Simulation summary

| formula | symmetry | system | theory | computed smallest direct gap [eV] |
|---|---|---|---|---|
| LaTiNO2 | No. 24 | - | PBEsol+U | 1.647 |
| AlSi2HS | No. 156 | keeping the GaSi2HS lattice | r2SCAN+rVV10 | 1.850 |